Simulation summary

formula; symmetry; case; method; remark; result
Ta₃MnO₈; Cm; -; PBEsol+DMFT; not the ground state; "highest long-lived on-site d-electron moment in the paramagnetic (PM) phase 4.813 μ_B; maximum instantaneous local moment of a d shell 4.832 μ_B"
LaFe4Al8; I4/mmm; -2.25% biaxial strain in the (001) plane, other dimensions held; PBEsol+DMFT; -; "highest long-lived on-site d-electron moment in the paramagnetic (PM) phase 0.952 μ_B; maximum instantaneous local moment of a d shell 1.903 μ_B; quasiparticle mass renormalisation 2.458"
CoNi₂Ga₃; P4/mmm; -; PBEsol+DMFT; -; "highest long-lived on-site d-electron moment in the paramagnetic (PM) phase 0.227 μ_B; maximum instantaneous local moment of a d shell 1.385 μ_B; quasiparticle mass renormalisation 1.309"
Mo₂PtS₆; P3̄m1; same cell size and shape as Zr₂PtS₆; PBEsol+DMFT; -; "highest long-lived on-site d-electron moment in the paramagnetic (PM) phase 0.974 μ_B; maximum instantaneous local moment of a d shell 2.068 μ_B; quasiparticle mass renormalisation 1.898"
Co6Sn5Al; Cmmm; +3.6% biaxial strain in the (010) plane; PBEsol+DMFT; -; "highest long-lived on-site d-electron moment in the paramagnetic (PM) phase 0.403 μ_B; maximum instantaneous local moment of a d shell 1.381 μ_B; quasiparticle mass renormalisation 1.760"
MnFe₃B₄; C2/m; -; PBEsol+DMFT; -; "highest long-lived on-site d-electron moment in the paramagnetic (PM) phase 1.607 μ_B; maximum instantaneous local moment of a d shell 2.388 μ_B"
CoNiV₂P₄; P3̄m1; -; PBEsol+DMFT; -; "highest long-lived on-site d-electron moment in the paramagnetic (PM) phase 0.154 μ_B; maximum instantaneous local moment of a d shell 1.818 μ_B; quasiparticle mass renormalisation 1.209"
SrMoAsO₂; P4/mmm; -; PBEsol+DMFT; -; "highest long-lived on-site d-electron moment in the paramagnetic (PM) phase 0.197 μ_B; maximum instantaneous local moment of a d shell 1.735 μ_B; quasiparticle mass renormalisation 1.161"